Simulation summary

formula  symmetry  method  average linear thermal expansivity at T = 300 K from a full QHA calculation with r2SCAN+U [ppm/K]  observed
zinc chromite  Fd-3m  r2SCAN+U, fully quasi-harmonic  5.1  linear thermal expansion coefficient = 8.72 10⁻⁶/K (spinel)